Computed values

- Mo<sub>2</sub>WReO<sub>12</sub> (I4mm), +1.2% [001] uniaxial strain: MACE-MPA-0 (machine-learned potential) cell volume per atom 15 Å³/atom
- MoWO<sub>6</sub> (P4mm): DFT-PBEsol cell volume per atom 14 Å³/atom
- TiSc<sub>2</sub>CaO<sub>6</sub> (Imm2): MACE-MPA-0+D3(BJ) (machine-learned potential) cell volume per atom 12 Å³/atom
- Ag<sub>2</sub>WZrS<sub>4</sub> (P3m1), at 1.5 GPa: vdW-DF cell volume per atom 20 Å³/atom